Simulation summary

P-3m1 ZrS2(0001) on I4/mmm CaO2(001) | r2SCAN+rVV10 | ideal work of separation (W_sep) 0.351 J m-2 | shortest interfacial contact distance 3.07 Å | interfacial dipole shift 0.0771 eV
CaCd₂As₂(0001) (P-3m1) covered by K₃OI(100) (Pm-3m) | r2SCAN+rVV10 with HSE06 band edges | VBO (K₃OI relative to CaCd₂As₂) -1.45 eV | CBO (K₃OI relative to CaCd₂As₂) 0.00419 eV
CuGaS₂(110) (I-42d)/MgSc₂S₄(110) (Fd-3m) | r2SCAN+rVV10 | shortest interfacial contact distance 2.24 Å
VN(100) (Fm-3m)/Mg₂PN₃(100) (Cmc2₁) | r2SCAN+rVV10 (remark: this method failed a lab check: work of separation) | ideal work of separation (W_sep) 0.896 J m-2
I41/a BaMoO4(101) on Pna21 CdP2(100) | r2SCAN+rVV10 with HSE06 band edges | VBO (BaMoO₄ relative to CdP₂) -3.18 eV | CBO (BaMoO₄ relative to CdP₂) 0.233 eV
interface of In₀.₃₁₂₅Al₀.₁₈₇₅Ga₀.₅As with In₀.₅Al₀.₅As₀.₅₆₂₅P₀.₄₃₇₅ on a (001) InP substrate | HSE06 + spin-orbit coupling | CBO (In₀.₅Al₀.₅As₀.₅₆₂₅P₀.₄₃₇₅ relative to In₀.₃₁₂₅Al₀.₁₈₇₅Ga₀.₅As) 0.426 eV | VBO (In₀.₃₁₂₅Al₀.₁₈₇₅Ga₀.₅As relative to In₀.₅Al₀.₅As₀.₅₆₂₅P₀.₄₃₇₅) 0.334 eV | calculated energy gap of In₀.₃₁₂₅Al₀.₁₈₇₅Ga₀.₅As 0.961 eV | calculated energy gap of In₀.₅Al₀.₅As₀.₅₆₂₅P₀.₄₃₇₅ 1.72 eV
Nb₃Au(100) (Pm-3n)/CaTiO₃(010) (Pnma) | r2SCAN+rVV10 (remark: this method failed a lab check: work of separation) | ideal work of separation (W_sep) 3.11 J m-2
Zr₂Se(010) (Pnnm)/Zr₂N₂S(10-10) (P6₃/mmc) | r2SCAN+rVV10 | shortest interfacial contact distance 2.07 Å | interfacial dipole shift -0.509 eV